Calculated properties

Calculations on the encounter complex for gas-phase conversion of Ga(C2H5)(CH3)2 and Zn(C2H5)2 into Ga(C2H5)2(CH3) and Zn(C2H5)(CH3) by ligand exchange (singlet) with ωB97X-D3(BJ) yield a length of the Ga–C bond that is cleaved in the reaction of 2.00 angstrom, a Mayer bond order of the Ga–C bond broken in the reaction of 0.98, a length of the Zn–C bond that is cleaved in the reaction of 2.01 angstrom, a Mayer bond order of the Zn–C bond broken in the reaction of 0.84, a gallium–carbon distance for the bond that the reaction forms of 2.57 angstrom and a Ga-C Mayer bond order (bond formed by the reaction) of 0.15.
Calculations on the gas-phase proton-transfer reaction Ga(CH3)2I + HI → Ga(CH3)I2 + CH4 with ωB97X-D3(BJ) yield an internuclear separation of the reacting Ga–C bond in the first reactant of 1.95 angstrom, a Mayer bond index for the Ga-C bond that reacts in the first reactant of 1.08, a Hirshfeld partial charge on the Ga atom of the first reactant of 0.47 e, a r(H-I) for the reacting bond of reactant 2 of 1.61 angstrom and a Mayer's bond order for the reacting hydrogen-iodine bond in the second-listed reactant of 0.99.